Q: What does DD-r2SCAN give for an Ag<sub>C</sub> center in cubic diamond (C) (total magnetic moment 2 μB for q = -1 and 1 μB for q = -2) (remark: the spin is unsure; such values missed their lab check)?
A: The relaxation energy in charge state -1, from the equilibrium geometry of charge state -2 is 0.12 eV, the mean number of phonons emitted (Huang–Rhys factor) on relaxing in charge state -1 from the charge -2 geometry is 3.2, the effective phonon energy ħΩ in charge state -1, along the -1/-2 configuration coordinate is 38 meV, the relaxation energy in charge state -2, from the equilibrium geometry of charge state -1 is 0.12 eV, the mean number of phonons emitted (Huang–Rhys factor) on relaxing in charge state -2 from the charge -1 geometry is 3.0 and the effective phonon energy ħΩ in charge state -2, along the -1/-2 configuration coordinate is 40 meV.

Q: What does r2SCAN+rVV10 give for Sr-Hf codoped zincblende GaN with 4.17% and 4.17% of the cations replaced, respectively (fully relaxed, single Ga<sub>44</sub>Sr<sub>2</sub>Hf<sub>2</sub>N<sub>48</sub> SQS) (remark: not checked against measurements)?
A: The unit-cell edge length a is 4.550 Å.

Task: estimate the HSE06+D3(BJ)//r2SCAN+rVV10 result for a single Nb atom adsorbed on clean AlN(10-10) (unreacted adsorbed state) (remark: the same calculation in r2SCAN+rVV10 missed its lab check).
Answer: binding energy relative to the free atom (positive = bound) 3.83 eV

Task: estimate the r2SCAN-D4//ωB97X-D3(BJ) result for the pre-abstraction complex for WOCl<sub>4</sub> + GeH<sub>3</sub> → WOCl<sub>3</sub> + GeH<sub>3</sub>Cl (gas phase) (total electron spin 1/2) (remark: not checked against measurements; strong spin-orbit coupling is left out).
Answer: enthalpy relative to the separated reactants at 298 K -24.5 kJ/mol

Task: estimate the PBE0-D3(BJ)//ωB97X-D3(BJ) result for the reaction of ZrH<sub>2</sub>Cl<sub>2</sub> with H<sub>2</sub> to form ZrH<sub>3</sub>Cl and HCl in the gas phase (remark: the same calculation in ωB97M-V missed its lab check on transition metals' reaction enthalpies).
Answer: ΔH<sub>r</sub>(T = 298 K) 206.5 kJ/mol

Task: estimate the HSE06+D3(BJ) result for an O vacancy near the interface of amorphous Al2O3 on SnO(001) (7.6 Å into the SnO from interface 2, at a site bonded to 4 Sn) (remark: one site in one model).
Answer: total spin magnetisation in charge state +1 1 Bohr magnetons, closest Sn–Sn distance across the vacancy at charge +1 3.58 Å and peak single-atom spin from Hirshfeld population analysis, on Sn, in the +1 charge state 0.23 Bohr magnetons

Q: What does r2SCAN+rVV10 give for an individual W adatom on Mo(110) at +1.5% (tensile) in-plane biaxial strain (remark: not checked against measurements)?
A: The surface migration energy by the hopping mechanism, easiest direction is 0.725 eV.

Task: estimate the PBEsol result for the band of the Si-O stretch of OH bonded to Si (mixed with the bend of OH bonded to Si; the 3rd highest in wavenumber of 3 such; one mode per cell) at the reacting site after the step O-H* + O-Ru(C5H5)* → (O)2Ru* + CpH (earlier: RuCp2 binds at O-H and loses Cp as CpH) on amorphous SiO2 with 4.1 OH per nm² (1.5 nm² cell) (remark: such values missed their lab check in r2SCAN+rVV10; one small patch, and a learned potential made the glass; the product may have lower forms).
Answer: harmonic normal-mode frequency 870 cm-1

Q: What does PBEsol ΔSCF on r2SCAN geometries give for an O atom (bonded to 2 Hf at 1.96 to 1.98 Å with an angle of 107°; 2.3 Å from the defect's centre; 3.4 Å into the monoclinic HfO2(001) from the electrode's outer plane) at an O vacancy (2.1 Å into the monoclinic HfO2(001) from the electrode's outer plane) in a stack of TaC(001)/monoclinic HfO<sub>2</sub>(001)/TaC(001) (remark: atoms' shifts narrowly missed their lab check; one small model of the interface; the stack has a lower, rebuilt form; atoms move off their sites)?
A: The ΔE<sub>B</sub>(O 1s) relative to the same atom in the defect-free system is -0.67 eV, the contribution of initial-state effects to the oxygen 1s XPS shift compared with the same atom without the defect is -0.50 eV and the final-state relaxation contribution to the O 1s BE shift vs. the same atom with no defect is -0.17 eV.

Q: What does PBEsol on HSE06 geometries give for Lu on Hf's site next to Si on Hf's site in monoclinic HfO2 (space group P21/c) (charge 0, spin 1/2, about C1 symmetry, nucleus: Hf with 7 O at 2.02 to 2.27 Å, 2.12 Å from the atom with the most spin) (remark: a lower, rearranged state exists)?
A: The net unpaired spin inside the atomic Voronoi polyhedron is -0.010 electrons.

Q: What does PBEsol on HSE06 geometries give for the (Ti<sub>Ga</sub> + v<sub>Ga</sub>) complex in β-Ga<sub>2</sub>O<sub>3</sub> (charge +1, spin 1/2, on the Ga site with 4 O at a mean 1.84 Å and the Ga site with 4 O at a mean 1.84 Å, about C2 symmetry, nucleus: Ga with 4 O at 1.82 to 1.87 Å, 3.53 Å from the atom with the most spin, mean of 2 alike) (remark: the ground state is unsure; may be spin-contaminated)?
A: The e²qQ/h for ⁶⁹Ga is -22.5 MHz and the net unpaired spin inside the atomic Voronoi polyhedron is 0.002 electrons.

Task: estimate the r2SCAN+rVV10 result for the reaction H2(g) + Cl* → H* + HCl(g) (exchange with a surface group; the molecule's H atom bonds to the surface group's Cl atom, and the rest of the molecule stays on the surface) at a surface Ga atom on (110) surface of GaP, otherwise clean (an adjacent phosphorus terminated by hydrogen, lateral cell area 1.25 nm²) (remark: includes a rearrangement of the surface; that state lies past the path's highest saddle).
Answer: ZPE correction to E<sub>ads</sub> (before reaction) 0.07 eV

Q: What does PBEsol give for a supported Au_3 cluster on NH<sub>2</sub>- and NH-covered β-Si<sub>3</sub>N<sub>4</sub>(10-10) (4.5 and 4.5 per nm², respectively) (unreacted adsorbed state) (remark: the same calculation in r2SCAN+rVV10 missed its lab check; may include a change of the surface itself)?
A: The flat-lying to heaped or upright conversion energy is 0.66 eV.

Q: What does RPBE ΔSCF on r2SCAN+rVV10 geometries give for an F atom (in C4HF5, which has no bond to the surface; bonded to C; F-C 1.34 Å) of reacted hexafluorobutadiene (split into C4HF5 (with H from the slab, with no bond to the surface) and HF (with H from the slab, with no bond to the surface)) on (111)-oriented TiN with O on every N site of the next growth layer and H attached to one of every three such O atoms (at a coverage of 1.08/nm²) (remark: not checked against measurements; an idealized termination; other products may be lower; a charge-transfer final state, so the main line may lie higher)?
A: The ΔE<sub>B</sub>(F 1s) + Φ(adsorbate-free surface), relative to gaseous C<sub>4</sub>F<sub>6</sub> F bonded to C at 1.35 Å is -2.91 eV.

Task: estimate the HSE06 result for an O vacancy near the amorphous SiO<sub>2</sub>/β-Ga<sub>2</sub>O<sub>3</sub>(-201) interface (0.4 Å into the amorphous SiO2 from interface 1, total charge +1, reaction: H in the O vacancy → the vacancy + H on a nearby anion) (remark: one path at one site in one model; an end point may not be fully relaxed; more than one step, with one saddle converged; the path dips below its start; not checked against measurements).
Answer: E<sub>TS</sub> − E<sub>IS</sub> 2.72 eV

Q: What does LAK on r2SCAN geometries give for an In atom (neighbours O at 2.12, 2.17, 2.20, 2.22, 2.23 and 2.29 Å; nearest metal Ga at 3.03 Å; 4.52 Å from the defect) at an O vacancy with one H 2.8 Å away (charge 0; as H on metal; the missing O was bonded to 1 Ga and 3 Zn; the metals nearest to the vacant site are Zn at 1.9 Å, In at 2.2 Å, Zn at 2.6 Å, Zn at 2.7 Å and Zn at 3.1 Å) in a-InGaZnO<sub>4</sub> obtained at a quenching rate of 3 K ps⁻¹ (remark: not checked against measurements; a learned potential made the glass; it may ionize in a larger cell; the isotropic part lacks core polarization; this form is never the stable one in HSE06)?
A: The ¹¹⁵In isotropic hyperfine coupling constant is 94.0 MHz, the smallest-magnitude eigenvalue of the In-115 hyperfine matrix is 93.0 MHz, the ¹¹⁵In hyperfine coupling tensor principal component (intermediate in magnitude) is 94.0 MHz and the largest-magnitude principal value of the ¹¹⁵In hyperfine tensor is 95.0 MHz.

Task: estimate the rev-vdW-DF2//r2SCAN+rVV10 result for the reaction Y* + 3 F* → YF3(g) at the added Y atom (originally bonded to 6 F) on YF<sub>3</sub>(010) with one added YF<sub>3</sub> unit (surface area of 1.66 nm² per cell) (remark: not checked against measurements).
Answer: energy to desorb the etch product 3.00 eV

Task: estimate the PBEsol on r2SCAN geometries result for an added Hf atom in a-ZrB<sub>2</sub> (optimized from starting points in the largest free-volume pockets, avg. over sites) (remark: not checked against measurements; a learned potential made the glass; the glass settled further at some sites).
Answer: solution energy referenced to bulk Hf -0.03 eV

Q: What does LC-ωPBE-D3(BJ)/SMD//B3LYP-D4 give for the attack of OH⁻ on SiF<sub>3</sub>-OGa(OH)<sub>2</sub>(H<sub>2</sub>O) (a cluster representing gallium silicate) that breaks the Si–O bond in water (associative pathway, 3 additional explicit waters, etchant concentration 1 mol/L) (remark: this method missed its lab check; includes the metal's uptake of water; the metal may hold too few waters; forms with a further bridge, which can be much lower, were left out)?
A: The free energy of the pre-reaction complex with respect to the isolated reactants at 25 °C is -62.5 kJ/mol, the Gibbs free energy change at 25 °C from the separated reactants to transition state 1 (Si-O bond-forming step) is -44.6 kJ/mol, the Gibbs free energy of the first intermediate (adduct) relative to the separated reactants at 25 °C is -53.4 kJ/mol, the Gibbs free energy of the second transition state (H transfer) relative to the separated reactants at 25 °C is -51.5 kJ/mol, the second-intermediate free energy referenced to the free reactants (adduct, 25 °C) is -67.7 kJ/mol and the relative Gibbs energy of the third transition state (hydrogen transfer, 25 °C, separated reactants = 0) is -66.2 kJ/mol.

Task: estimate the HSE06 result for Ga on Ti's site in rutile TiO2 (space group P42/mnm) (net spin 1 μB at charge 0 and 0 μB at charge -1) (remark: depends on the cell's size; from an extrapolated curve; such values missed their lab check).
Answer: relaxation energy in charge state 0, from the equilibrium geometry of charge state -1 1.21 eV and mean number of phonons emitted (Huang–Rhys factor) on relaxing in charge state 0 from the charge -1 geometry 39

Task: estimate the r2SCAN result for an extra Na atom in amorphous W50Si20N30 (relaxed from the largest voids, mean over sites) (remark: a learned potential made the glass).
Answer: electrons lost by Na at its resting site (Bader analysis) 0.80 e, Na Bader volume at the local minimum 7.0 Å³, on-site magnetic moment of sodium in its relaxed configuration 0 Bohr magnetons and nearest-neighbour distance from Na at its equilibrium position 2.29 Å

Task: estimate the r2SCAN result for oxygen interstitial defect in amorphous In-Ga-Zn oxide of metal composition In:Ga:Zn = 4:1:1 (charge -1, with O bonded to Zn at 2.03 Å, Ga at 2.07 Å, In at 2.15 Å) (remark: a learned potential made the glass).
Answer: Bader charge on that O atom -0.96 e

Task: estimate the r2SCAN ΔSCF result for an O atom (neighbours Ga at 1.87 Å (which has 4 O), Ga at 1.89 Å (4 O), Ga at 2.03 Å (5 O), Zn at 2.49 Å (5 O)) in a-Ga-Zn-O (cation ratio Ga:Zn = 5:1) (defect-free, melt-quenched sample 8) (remark: not checked against measurements; a learned potential made the glass).
Answer: XPS chemical shift ΔE<sub>b</sub> of the O 1s level relative to its mean in the defect-free film 0.02 eV

Q: What does r2SCAN+rVV10//rev-vdW-DF2 give for CHOH adsorbed on Ru(10-15) precovered with 0.6 cymene per nm² (1.69 nm² cell, cymene: p-cymene) (remark: the same calculation in rev-vdW-DF2 missed its lab check on clean surfaces; the search may have missed a lower arrangement of the layer)?
A: The E<sub>f</sub> [CH<sub>4</sub>(g)/H<sub>2</sub>O(g)/H<sub>2</sub>(g) reference] is 0.90 eV.